Calculations on HfSr₂O₄(010) surface in #55 (10.3 Å film) with DFT (PBE) yield a mean distance to the nearest neighbour of 2.187 Å, a distance between the film's outermost nuclei of 8.790 Å and a shortest distance between two atoms of 2.047 Å.
Calculations on the (0001) surface of Li3Ga2 in R-3m (13.8 Å film) with r2SCAN meta-GGA (remark: doubtful) yield a mean distance to the nearest neighbour of 2.608 Å and a shortest distance between two atoms of 2.556 Å.
With r2SCAN meta-GGA, we obtain for Cu₂AgNi(100) surface in #119 (7.4 Å film) a mean distance to the nearest neighbour of 2.515 Å, a distance between the film's outermost nuclei of 5.923 Å and a shortest distance between two atoms of 2.478 Å.
With DFT (PBEsol), we obtain for monoclinic WNiO₄(001) surface (4.9 Å film) a mean distance to the nearest neighbour of 1.808 Å, a distance between the film's outermost nuclei of 4.253 Å and a shortest distance between two atoms of 1.769 Å.
Calculations on a (100) film of Pd3In (about 8 Å thick ({110} on the underlying tetragonal axes), with Ta for the outermost In) with DFT (PBEsol) yield a mean distance to the nearest neighbour of 2.652 Å, a height between the outermost atoms of 6.211 Å and a distance from a replaced site to the nearest atom of the rest of the film of 2.556 Å.
With DFT (PBEsol), we obtain for Mo₂N(10-11) surface in #166 (7.4 Å film) a mean distance to the nearest neighbour of 2.075 Å, a distance between the film's outermost nuclei of 5.621 Å and a shortest distance between two atoms of 2.034 Å.
With DFT (PBE), we obtain for ZrSiC₂(010) surface in #26 (6.2 Å film) a mean distance to the nearest neighbour of 1.968 Å, a distance between the film's outermost nuclei of 4.023 Å and a shortest distance between two atoms of 1.917 Å.
Calculations on dhcp Al(10-11) surface in #194 (7.8 Å film) with DFT (PBE) yield a mean distance to the nearest neighbour of 2.801 Å, a distance between the film's outermost nuclei of 6.937 Å and a shortest distance between two atoms of 2.745 Å.
Calculations on In₂Sb₂SeTe₅(010) surface in #8 (6.4 Å film) with DFT (PBE) yield a mean distance to the nearest neighbour of 2.754 Å, a distance between the film's outermost nuclei of 4.967 Å and a shortest distance between two atoms of 2.492 Å.
With DFT (PBE), we obtain for the (11-20) surface of GaAlNAs in R3m (3.5 Å film) a mean distance to the nearest neighbour of 1.983 Å, a distance between the film's outermost nuclei of 2.888 Å and a shortest distance between two atoms of 1.808 Å.
With DFT (PBEsol), we obtain for a film, in (110) orientation, of NiPtCoMn (about 8 Å thick (on the ordered crystal's own axes), with Fe for the outermost Mn) a mean distance to the nearest neighbour of 2.450 Å, a height between the outermost atoms of 6.395 Å and a distance from a replaced site to the nearest atom of the rest of the film of 2.387 Å.
With r2SCAN meta-GGA, we obtain for WN₂(11-20) surface in #187 (7.2 Å film) a mean distance to the nearest neighbour of 1.592 Å, a distance between the film's outermost nuclei of 5.725 Å and a shortest distance between two atoms of 1.342 Å.
Calculations on the (110) surface of TaNbC2 in P4/mmm (8.9 Å film) with DFT-LDA yield a mean distance to the nearest neighbour of 2.119 Å, a distance between the film's outermost nuclei of 6.719 Å and a shortest distance between two atoms of 2.034 Å.
With DFT (PBE), we obtain for the (001) surface of SrPtSi in P213 (6.5 Å film) a mean distance to the nearest neighbour of 2.563 Å, a distance between the film's outermost nuclei of 5.078 Å and a shortest distance between two atoms of 2.293 Å.
Calculations on the (010) surface of ZrGeO4 in Cmmm (13.4 Å film) with DFT (PBEsol) yield a mean distance to the nearest neighbour of 1.929 Å, a distance between the film's outermost nuclei of 12.74 Å and a shortest distance between two atoms of 1.844 Å.
With r2SCAN meta-GGA, we obtain for the (010) surface of Ta5NbC3N3 in Amm2 (4.5 Å film) a mean distance to the nearest neighbour of 2.006 Å, a distance between the film's outermost nuclei of 3.494 Å and a shortest distance between two atoms of 1.980 Å.